Computed values

LDA (VWN) predicts that NbWS<sub>2</sub>Te<sub>2</sub> (space group P-6m2, #187) has a density of states within about 0.4 eV of the Fermi level of 0.521 states/eV per atom.

DFT (LDA) gives the (0001) ordered Si<sub>0.5</sub>Sn<sub>0.5</sub> surface (space group R-3m, #166) (H-terminated 6.9 Å slab) an electron affinity of 4.11 eV.

Measurements on Mg0.5Zn0.5O (alloy) find a band gap of 4.5 eV (film). DFT-PBEsol predicts that the (110) ordered Mg<sub>0.5</sub>Zn<sub>0.5</sub>O surface (space group P4/mmm, #123) (t<sub>film</sub> = 8.4 Å) has a computed band gap of 1.49 eV.

When bulk CuGaSe2 (chalcopyrite, I-42d) is measured, the band gap is 1.66 eV. DFT-PBEsol predicts that the (110) chalcopyrite copper gallium diselenide surface (space group I-42d, #122) (t<sub>film</sub> = 7.9 Å) has a computed band gap of 1.14 eV.

DFT-PBE gives the (001) surface plane of reidite (zirconium silicate) (space group I4<sub>1</sub>/a, #88) (t<sub>film</sub> = 10.6 Å) a mean distance to the nearest neighbour of 1.750 Å, a distance between the film's outermost nuclei of 9.676 Å and a shortest distance between two atoms of 1.676 Å.

DFT-PBE gives the (110) surface of L10 NiFe (space group P4/mmm) (7.0 Å film) (remark: doubtful: it includes the strain energy of another functional's geometry) a surface energy of 2.36 J/m2.

DFT-PBEsol predicts that InSn<sub>3</sub> (space group I4/mmm, #139) has a formation energy of -0.01 eV/atom.

DFT-r2SCAN predicts that In substituting for Ge in GeSiO4 (space group Cmmm) (1 in 4) has a lattice constant a of 6.111 Å, a lattice constant b of 6.269 Å, a lattice constant c of 2.825 Å, a mean distance from the doped site to its 6 nearest neighbours of 2.057 Å and a change in volume per atom of 5.489 %.

DFT (LDA) gives HfZr<sub>3</sub>Si<sub>3</sub>Ge (space group Pm, #6) (remark: doubtful: it includes the strain energy of another functional's geometry) a formation energy of -0.95 eV/atom.

Measurements on OsP2 (Pnnm) find an optical gap of 1.2 eV (ceramic, 298 K, diffuse reflectance). DFT-HSE06 predicts that marcasite-type OsP2 (space group Pnnm) has a computed widest gap near the Fermi level of 1.489 eV and a computed gap between filled and empty levels of 1.489 eV.

PBE0 gives the (100) Y<sub>2</sub>ScInN<sub>4</sub> surface (space group I4/mmm, #139) (t<sub>film</sub> = 9.5 Å) an electron affinity of 2.32 eV.

DFT-PBEsol predicts that a freestanding sheet of SnBiSbTe<sub>4</sub> has an ionization energy of 5.11 eV.